Computed values

formula; case; theory; remark; VEA [eV]
gaseous PdO2; name: palladium dioxide; ωB97M-V//ωB97X-D3(BJ); "not checked against measurements; a ground state's spin is unsure; spin-contaminated; not a one-electron transition, so may not be a spectrum's first strong band"; 2.98
gaseous IrOBr3; name: tribromooxoiridium; B2GP-PLYP-D3(BJ)//ωB97X-D3(BJ); not checked against measurements; 2.65
gaseous Rh(CO)2; name: dicarbonylrhodium; ωB97M-V//ωB97X-D3(BJ); not checked against measurements; 1.29
gaseous SrI; name: strontium monoiodide; B2GP-PLYP-D3(BJ)//ωB97X-D3(BJ); "not checked against measurements; the neutral has a lower form; probably a little low, as the bonds to iodine come out too short"; 1.12